Simulation summary

formula & case & method & remark & result \\
\hline
free pair of neutral tellurium and iridium atoms & lowest-lying state found, measured from the free-atom dissociation limit & scalar-relativistic ωB97M-V & not checked against measurements; lacks spin-orbit coupling, which matters here & pair potential V(r) at r = 2 Å -0.636 eV; pair potential V(r) at r = 2.2 Å -2.780 eV \\
free pair of neutral cadmium and tellurium atoms & lowest-lying state found, measured from the free-atom dissociation limit & scalar-relativistic ωB97M-V & not checked against measurements & pair potential V(r) at r = 0.8 Å 707.4 eV; pair potential V(r) at r = 0.9 Å 452.8 eV; pair potential V(r) at r = 1 Å 288.0 eV; pair potential V(r) at r = 1.1 Å 182.7 eV; pair potential V(r) at r = 1.2 Å 116.6 eV; pair potential V(r) at r = 1.3 Å 75.07 eV \\